Simulation summary

Calculations on Sr$_2$SH$_2$ (P$\bar{3}$m1) with r²SCAN yield a conduction-band effective mass of 0.61 m₀.
Calculations on BaCo$_2$Ga$_2$ (I4/mmm) with PBEsol yield an enthalpy of formation of -0.2 eV atom⁻¹.
With TASK, we obtain for HfPtSe$_4$ (P$\bar{1}$) a calculated bandgap energy of 0.8 eV.
With HSE06, we obtain for ScPtAg$_2$ (P4/mmm) (remark: without LO-TO splitting) a highest-frequency Γ mode without LO–TO splitting of 197 cm⁻¹.
Calculations on L12 ScIr$_3$ (Pm$\bar{3}$m) (at 2 gigapascals) with PET-OMAD-S (machine-learned potential) yield a Voigt–Reuss–Hill shear modulus of 121.7 GPa, a Young's modulus (Voigt–Reuss–Hill average) of 314.8 GPa, an elastic tensor component C$_{11}$ of 360.1 GPa, an elastic tensor component C$_{12}$ of 202.1 GPa, an elastic tensor component C$_{44}$ of 162.4 GPa and a Hill-averaged Poisson ratio of 0.294.
With vdW-DF, we obtain for Na2ZnSiSe4 (I-4) (at 6 GPa) a conduction-band effective mass of 0.23 m₀.
With HSE06+D3, we obtain for TeAsCl (P3m1) a calculated bandgap energy of 1.8 eV.
With LDA, we obtain for UPtSn (F$\bar{4}$3m) a bulk elastic modulus of 136 GPa.